ordered Mg0.2Cd0.2Zn0.6Te (space group No. 160)
functional: PBEsol
atomic volume: 30 A^3/atom

CoAl7 (space group No. 10), under biaxial strain of -1.5% in the (001) plane
functional: PET-OMAD-S (machine-learned potential)
atomic volume: 15 A^3/atom

PbSc2HfO6 (space group No. 123)
functional: SevenNet-0 (machine-learned potential)
atomic volume: 13 A^3/atom

Ta2CS (space group No. 38)
functional: PBE
atomic volume: 15 A^3/atom

ordered ZnS0.8Se0.2 (space group No. 119), under biaxial strain of +2.4% in the (001) plane
functional: PBEsol
atomic volume: 20 A^3/atom

TcO2 (space group No. 225)
functional: PBEsol
atomic volume: 9 A^3/atom

ScInGa2O6 (space group R3), -1.5% biaxial strain in the (0001) plane
functional: PBEsol
atomic volume: 11 A^3/atom

Pb2CGe (space group No. 160)
functional: PET-OMAD-S (machine-learned potential)
atomic volume: 25 A^3/atom

ordered Mg0.6Zn0.4O (space group No. 166), under 8 GPa pressure
functional: rigid-ion Morse (force field)
atomic volume: 9 A^3/atom

Co2GaSn (space group No. 123), under 3 GPa pressure
functional: SevenNet-l3i5 (machine-learned potential)
remark: doubtful: it relaxed to a cell whose proportions differ from the given one's by over 8%
atomic volume: 13 A^3/atom

Sn2HfGeSi2N8 (space group No. 8), +1.6% uniaxial deformation along [001]
functional: SevenNet-0+D3(BJ) (machine-learned potential)
atomic volume: 11 A^3/atom

Ga5AlP6 (space group No. 8), under biaxial strain of +2% in the (001) plane
functional: PET-OMAD-S+D3(BJ) (machine-learned potential)
atomic volume: 20 A^3/atom